DFT results

When Ga on Si's site in 3C-SiC (F-43m) (in its lowest form at each charge) is calculated with DD-r2SCAN (remark: not checked against measurements), the V_rel (q = 0) is 4.4 Å³, the biaxial strain coefficient of the formation energy, (001) plane, tensile strain positive, charge state q = 0 is -87 meV/%, the minimum ∂E_form/∂ε over orientations, uniaxial tension along [110] with lateral relaxation, charge state 0 is -67 meV/% and the strain sensitivity of the defect formation energy under [110] uniaxial tensile stress, signed maximum over orientations (q = 0) is -25 meV/%.
We ran HSE06 on a Ga_{Al}-V_{N} pair in wurtzite AlN (global-minimum configuration found for each charge state) (remark: not checked against measurements) and found that its V_rel (q = 0) is 1.0 Å³, its biaxial strain coefficient of the formation energy, (001) plane, tensile strain positive, charge state q = 0 is -5 meV/%, its minimum ∂E_form/∂ε over orientations, uniaxial tension along [100] with lateral relaxation, charge state 0 is -35 meV/% and its strain sensitivity of the defect formation energy under [100] uniaxial tensile stress, signed maximum over orientations (q = 0) is 25 meV/%.
When Sn on Al's site in α-Al2O3 (R-3c) (in its lowest form at each charge) is calculated with r2SCAN (remark: not checked against measurements), the relaxation volume ΔV_rel of the +1 charge state, Fermi energy at the valence band edge is 9.3 Å³, the relaxation volume for q = +1, E_F at the CBM is 17.2 Å³, the change in formation energy per unit tensile biaxial strain in the (001) plane for charge state +1 with the Fermi level at the valence band maximum is -165 meV/% and the formation energy strain slope, uniaxial tension ∥ [100], q = +1, E_F − E_VBM = 0 is -58 meV/%.
When a Ru_{i} center in monoclinic ZrO2 (at the lowest point of the migration energy curve) is calculated with PBEsol (remark: a rival form or path lies close; not checked against measurements), the relaxation volume ΔV_rel of the +1 charge state, Fermi energy at the valence band edge is 9.7 Å³ and the relaxation volume for q = +1, E_F at the CBM is 10.7 Å³.
We ran r2SCAN on Sn on Hf's site next to a vacancy of O in monoclinic HfO2 (P21/c) (in its lowest form at each charge) (remark: not checked against measurements) and found that its V_rel (q = 0) is -0.6 Å³, its biaxial strain coefficient of the formation energy, (001) plane, tensile strain positive, charge state q = 0 is 21 meV/% and its slope of defect formation energy vs. axial tensile strain, uniaxial stress in the [100] direction, q = 0 is 37 meV/%.
We ran HSE06 on a F_{i}-O_{i} pair in diamond cubic Si (Fd-3m, cubic) (global-minimum configuration found for each charge state) and found that its relaxation volume ΔV_rel of the +1 charge state, Fermi energy at the valence band edge is 21.6 Å³, its relaxation volume for q = +1, E_F at the CBM is 18.8 Å³, its lowest (most negative or least positive) strain derivative of the formation energy among defect orientations, (001) biaxial tension, charge state +1, Fermi level at the valence band maximum is -171 meV/%, its upper bound over defect orientations of the formation energy change per unit tensile biaxial strain in the (001) plane, charge +1, Fermi level at VBM is -158 meV/%, its rate of change of the formation energy with uniaxial-stress tensile strain along [110], q = +1, Fermi energy at the valence band edge, lowest value over orientations is -143 meV/% and its maximum strain derivative of the defect formation energy over orientations, uniaxial tension along [110], charge state +1, Fermi level at the VBM is -5 meV/%.
When a Ni_{Ga} center in monoclinic Ga2O3 (global-minimum configuration found for each charge state) is calculated with r2SCAN (remark: not checked against measurements), the V_rel (q = 0) is -2.3 Å³.
We ran HSE06 on a C_{N}-O_{i} pair in beta-Si3N4 (global-minimum configuration found for each charge state) (remark: not checked against measurements) and found that its relaxation volume ΔV_rel of the +1 charge state, Fermi energy at the valence band edge is 12.9 Å³, its relaxation volume for q = +1, E_F at the CBM is 15.1 Å³, its change in formation energy per unit tensile biaxial strain in the (001) plane for charge state +1 with the Fermi level at the valence band maximum is -495 meV/%, its rate of change of the formation energy with uniaxial-stress tensile strain along [100], q = +1, Fermi energy at the valence band edge, lowest value over orientations is -180 meV/% and its maximum strain derivative of the defect formation energy over orientations, uniaxial tension along [100], charge state +1, Fermi level at the VBM is -102 meV/%.
When an Al_{i} center in anatase (TiO2) (at the lowest point of the migration energy curve) is calculated with PBEsol (remark: not checked against measurements), the relaxation volume ΔV_rel of the +3 charge state, Fermi energy at the valence band edge is 10.6 Å³ and the relaxation volume for q = +3, E_F at the CBM is 6.9 Å³.
When B on Si's site next to B on Si's site in α-quartz SiO2 (P3221) (in its lowest form at each charge) is calculated with HSE06 (remark: not checked against measurements), the relaxation volume ΔV_rel of the -1 charge state, Fermi energy at the valence band edge is -29.0 Å³ and the relaxation volume for q = -1, E_F at the CBM is -45.8 Å³.
When Bi on La's site in hexagonal La2O3 (P-3m1) (in its lowest form at each charge) is calculated with DD-r2SCAN (remark: not checked against measurements), the relaxation volume ΔV_rel of the +2 charge state, Fermi energy at the valence band edge is 3.7 Å³, the relaxation volume for q = +2, E_F at the CBM is 4.6 Å³, the change in formation energy per unit tensile biaxial strain in the (001) plane for charge state +2 with the Fermi level at the valence band maximum is 141 meV/%, the rate of change of the formation energy with uniaxial-stress tensile strain along [100], q = +2, Fermi energy at the valence band edge, lowest value over orientations is 27 meV/% and the maximum strain derivative of the defect formation energy over orientations, uniaxial tension along [100], charge state +2, Fermi level at the VBM is 27 meV/%.
When a Cu_{In} center in ZB InP (global-minimum configuration found for each charge state) is calculated with HSE06, the relaxation volume ΔV_rel of the -1 charge state, Fermi energy at the valence band edge is -16.5 Å³, the relaxation volume for q = -1, E_F at the CBM is -30.7 Å³, the lowest (most negative or least positive) strain derivative of the formation energy among defect orientations, (001) biaxial tension, charge state -1, Fermi level at the valence band maximum is 9 meV/%, the upper bound over defect orientations of the formation energy change per unit tensile biaxial strain in the (001) plane, charge -1, Fermi level at VBM is 95 meV/%, the rate of change of the formation energy with uniaxial-stress tensile strain along [110], q = -1, Fermi energy at the valence band edge, lowest value over orientations is 4 meV/% and the maximum strain derivative of the defect formation energy over orientations, uniaxial tension along [110], charge state -1, Fermi level at the VBM is 47 meV/%.